Simulation summary

When In6CaTe10 (No. 5) is calculated with r2SCAN+rVV10, the atomic volume is 36.2 Å^3/atom.

We ran r2SCAN meta-GGA on NaLaSe2O8 (No. 2) and found that its hole effective mass along a direction 19° from [11−1] is 3.2 m0, its hole effective mass along a direction 16° from [011] is 4.8 m0 and its hole effective mass along a direction 24° from [1−10] is 23 m0.

We ran r2SCAN+U on MnGaMoO6 (P42nm) and found that its effective density of states in the valence band at room temperature is 1.4e+20 per cm³, its ΔE to next VB (same spin) is 0.49 eV and its energy separation between the spin-up and spin-down valence-band maxima is 0.73 eV.

We ran r2SCAN meta-GGA on Rh3MgCa2 (No. 194) and found that its bulk resistivity times mean free path along the axis where the product is largest is 62.8 ×10⁻¹⁶ Ω m².

We ran r2SCAN meta-GGA on tetragonal Tm2Ge2O7 (remark: 4f levels left out) and found that its calculated band gap Eg is 4.65 eV.

When Fe3LaBa2O8 (No. 123) is calculated with r2SCAN+U, the bulk modulus is 140 GPa.

We ran r2SCAN meta-GGA on GaCr2V4 (No. 166) and found that its net magnetic moment μ is 0.00 μ_B/atom.

We ran r2SCAN meta-GGA on ScMgZrTi (P4mm) and found that its d ln M/d ln V is 2.35 and its bulk modulus (K) is 65.6 GPa.